r2SCAN+D3(BJ)-ATM gives a Cd atom occupying an Ag lattice site (14-fold site) in tetragonal Ca2ScAg3 [P4/mmm, #123] (1 of 12 replaced) a substitutional energy of -0.05 eV. HSE06 predicts that a Cd atom occupying an Au lattice site in rhombohedral BaMg2Au [R3m, #160] (1 of 8 replaced) (remark: doubtful) has a substitutional energy of 1.14 eV. PET-MAD-S 1.6+D3(BJ) (machine-learned potential) gives a Bi atom occupying a Sb lattice site in tetragonal Ga4GeSb2Te [I-42m, #121] (1 of 10 replaced) a substitutional energy of 0.51 eV. r2SCAN predicts that a Bi atom occupying an Al lattice site in rhombohedral LAO [R-3c, #167] (1 of 8 replaced) has a substitutional energy of 9.33 eV.